crystal; symmetry; system; functional; adsorption energy E_ads of N at the r2SCAN level [eV]
Ru5V2TiGe2; #166; (0001)-oriented surface; r2SCAN; -1.52